formula	space group	theory	remark	alloy formation enthalpy from the P63/mmc parent compounds Zr2In and Zr2Al [meV atom⁻¹]
Zr8Al3In	Imm2	r²SCAN+SOC	doubtful: it includes the strain energy of another functional's geometry	3.446